Task: estimate the r²SCAN result for Ni_Sn (q = 0) (6-fold site) in monoclinic CuNi3Sn2Sb (Cm, monoclinic) (cell size N_atoms = 35).
Answer: density of states N(E) averaged over approximately EF ± 0.4 eV 0.558 states/eV per atom

Task: estimate the r²SCAN result for a (001) slab of monoclinic lead selenate (film thickness 10.5 Å).
Answer: γ_surf 0.30 J/m²

Q: What does r²SCAN give for Sn_As in orthorhombic Co4AsSb3 (Pmm2, orthorhombic) (1/4 substitution)?
A: The unit-cell edge length a is 3.789 angstrom, the unit-cell edge length b is 5.140 angstrom, the c-axis lattice parameter is 6.558 angstrom, the average distance from the dopant site to its 6 nearest neighbors is 2.606 angstrom and the per-atom volume change ΔV/V0 is 1.123 %.

Q: What does PET-OMat-S (machine-learned potential) give for Vac_Pt (q = 0) (site 4 of 4) in tetragonal Ca2HfPt7P3 (I-4m2, tetragonal) (26-atom cell, chemical potentials of the pure elements)?
A: The defect formation energy is 1.65 eV.

Q: What does GGA-PBEsol give for a (100) slab of monoclinic RhAg2F8 (C2/m, monoclinic) (film thickness 14.5 Å)?
A: The net spin moment is 0.15 μ_B/atom.

Task: estimate the mBEEF result for Pd_Pt (q = 0) in tetragonal FePtPdCu (I-4m2, tetragonal) (32-atom cell, chemical potentials of the pure elements) (remark: doubtful: it includes the strain energy of another functional's geometry).
Answer: defect formation energy 0.28 eV

Task: estimate the SOGGA result for monoclinic IrAu2Zn6 (C2/m, monoclinic).
Answer: theoretical bandgap 0.00 eV

Task: estimate the GGA-PBEsol result for a (110) slab of monoclinic Bi2Si2O7 (C2/m, monoclinic) (film thickness 5.6 Å).
Answer: ionization potential (IP) 6.31 eV

Q: What does HSE give for a (11-20) slab of trigonal ScAu2AgGa2 (P-3m1, trigonal) (film thickness 4.4 Å)?
A: The density of states N(E) averaged over approximately EF ± 0.2 eV is 0.491 states/eV per atom.

Q: What does r²SCAN give for a neutral C interstitial in Cr2Pd9Sb (P4/mmm) (24-atom cell)?
A: The density of states N(E) averaged over approximately EF ± 0.4 eV is 0.734 states/eV per atom, the spin polarization near the Fermi level is 50.32 %, the net spin magnetisation per cell is 14.33 μ_B and the maximum local spin moment is 3.594 μ_B.

Task: estimate the LDA result for Vac_Ir (q = 0) in rhombohedral Hf2IrAl3 (R-3m, rhombohedral) (cell size N_atoms = 24).
Answer: density of states N(E) averaged over approximately EF ± 0.4 eV 0.723 states/eV per atom

Q: What does BEEF-vdW give for a (001) slab of monoclinic CrRu2 (C2/m, monoclinic) (film thickness 12.0 Å)?
A: The density of states N(E) averaged over approximately EF ± 0.2 eV is 1.169 states/eV per atom, the spin polarization near the Fermi level is 3.72 % and the maximum local spin moment is 2.055 μ_B.